crystal & space group & system & method & result \\
\hline
GeSi5 & C2/m, #12 & uniaxial [010] strain of -4.5% & DFT-LDA & lattice constant a 14.40 Å; lattice constant b 3.660 Å; lattice constant c 9.254 Å; density 3.014 g/cm³; mean distance to the nearest neighbour 2.315 Å; shortest distance from Ge to its first shell of neighbours 2.337 Å \\
Zn2SbI & P-6m2, #187 & at a pressure of 0.5 GPa & DFT (PBEsol) & lattice constant a 4.043 Å; lattice constant c 6.830 Å; density 6.518 g/cm³; mean distance to the nearest neighbour 2.816 Å; mean distance from the Sb site to its 6 nearest neighbours 2.731 Å \\
NbMoPt2 & Pm & -2% biaxial strain in the (001) plane & r2SCAN meta-GGA & lattice constant a 5.531 Å; lattice constant b 4.464 Å; lattice constant c 5.940 Å; density 15.31 g/cm³; mean distance to the nearest neighbour 2.711 Å; shortest distance from Nb to its first shell of neighbours 2.662 Å \\
Pt2NiAg2Cu7 & Pmmm & - & DFT (PBEsol) & lattice constant a 3.614 Å; lattice constant b 3.794 Å; lattice constant c 11.20 Å; density 11.99 g/cm³; mean distance to the nearest neighbour 2.560 Å; shortest distance from Ag to its first shell of neighbours 2.578 Å \\